Computed values

DFT-r2SCAN run on Hf6ZrInN8 (space group I4/mmm) finished: average DOS within approximately ±0.4 eV of the Fermi level = 0.290 states/eV per atom
PBE+D3(BJ) run on tantalum(IV) selenide (TaSe2) (space group P6_3/mmc, no. 194), arsenic incorporated on the selenium sublattice (As(Se)), 1 in every 16 substituted finished: average DOS within approximately ±0.4 eV of the Fermi level = 0.664 states/eV per atom
DFT-PBE run on intermetallic Ti2Ag (space group I4/mmm, no. 139) finished: average DOS within approximately ±0.4 eV of the Fermi level = 0.791 states/eV per atom
DFT-PBEsol run on cobalt nickel silicide (Co3NiSi8) (space group C2/m, no. 12), neutral missing cobalt atom (V(Co)) (site 2 of 2), calculated in a cell of 36 atoms finished: average DOS within approximately ±0.4 eV of the Fermi level = 0.248 states/eV per atom
DFT (LDA) run on intermetallic ScSn2 (space group I4_1/amd, no. 141), hafnium incorporated on the scandium sublattice (Hf(Sc)), doped with 25% hafnium finished: average DOS within approximately ±0.4 eV of the Fermi level = 0.452 states/eV per atom
DFT-PBEsol run on Si1 Sn1 (space group R3m, no. 160), bismuth incorporated on the tin sublattice (Bi(Sn)) (next to 4 Sn), 1 in every 16 substituted finished: average DOS within approximately ±0.4 eV of the Fermi level = 0.186 states/eV per atom
DFT (LDA) run on C1 Si7 (space group Amm2, no. 38), neutral missing carbon atom (V(C)), calculated in a cell of 32 atoms finished: average DOS within approximately ±0.4 eV of the Fermi level = 0.209 states/eV per atom
DFT-PBEsol run on gold zinc phosphide (AuZnP3) (space group C2/m, no. 12) finished: average DOS within approximately ±0.4 eV of the Fermi level = 0.263 states/eV per atom